DFT results

compound  space group  system  functional  remark  result
epsilon-Au3In  -  -1% strain applied along the [001] axis  DFT (r2SCAN)  without LO-TO splitting  highest zone-center phonon frequency 153 cm-1
Ti3AgN  P63/mmc  -  hybrid DFT (HSE06)  doubtful: it includes the strain energy of another functional's geometry  formation energy -0.71 eV/atom
monoclinic K2HSeI  P2_1/m  -  DFT (r2SCAN)  -  computed smallest direct gap 3.674 eV
triclinic H2InBr5  P1  -  HSE06+D3(BJ)  -  bulk modulus 7 GPa
trigonal Mg6Te5S  P31m  -  DFT-PBEsol  -  hole mass (harmonic mean over directions) 0.509 m_e; shear modulus (Hill average) 12.06 GPa; Young's modulus (Hill average) 32.81 GPa; highest zone-centre vibration of the computed cell 319.1 cm⁻¹; energy of mixing from MgTe and MgS in the P63mc structure 12.80 meV/atom; Poisson's ratio (Hill average) 0.361
cubic Pt3Al  Pm-3m  -0.75% strain applied along the [111] axis  MEAM (force field)  -  energy relative to the unstrained cell 0.634 meV/atom; uniaxial stress, positive in tension -1.878 GPa
orthorhombic YRuIr  Imma  ε_biax = -1.5% in the (001) plane  r2SCAN+SOC  -  density of states within about 0.2 eV of the Fermi level 0.918 states/eV per atom; energy relative to the unstrained cell 5.518 meV/atom; mean in-plane stress, positive in tension -3.288 GPa
trigonal Cd2HgSe2Te  P3m1  -  Stillinger-Weber (force field)  -  bulk modulus 48 GPa